crystal  case  theory  remark  segregation energy from the same defect in bulk CoSi2 (negative if bound) [eV]
diffusion of the pair of substitutional Al and a vacancy on Co sites along the Σ11 (113)[1-10] symmetric tilt grain boundary in fluorite CoSi2  -  DFT (PBEsol)  not checked against measurements; the defect's lowest form includes an antisite, and might come apart  -1.79
diffusion of the Si vacancy along the coincidence interface of Si-terminated CoSi2(111) with Ta-terminated WC-type TaN(0001)  matched at 7:12 surface cells, rotated by 10.9°, TaN strained by -2.2% and -2.2%  r2SCAN meta-GGA  this method missed its lab check; an idealized interface; may depend on the cell's width  -1.57